First-principles data

Calculations on interstitial O near the interface of GeO2 on Ge(001) (5.2 Å into the amorphous GeO2 from interface 1, bonded to 1 Ge + 1 O at charge 0, bonded to 2 Ge at charge -2) with r2SCAN meta-GGA (remark: one site in one model; one charge is only metastable; the defect moves or rebonds away from this site; its depth differs with its charge; the same calculation in HSE06 missed its lab check) yield a (0/-2) charge transition level above the Ge VBM of -0.17 eV.